CdPb$_2$Zn$_2$Se$_5$ [R3m]
functional: HISS+SOC
calculated minimum vertical band gap: 1.846 eV

HfFe5 [F-43m]
functional: PET-OMat-S (machine-learned potential)
lowest optical-branch frequency at the BZ center (negative for an imaginary mode): 146.7 cm-1

Rb$_2$SeCl$_4$IBr [I4mm], under +0.75% shear between [100] and [001]
functional: r²SCAN
energy difference ΔE with respect to the unstrained lattice: 0.045 meV/atom
shear component of the stress tensor: 0.065 GPa

CuAgZnGeS$_4$ [I-4]
functional: rSCAN
conduction-band effective mass: 0.16 m0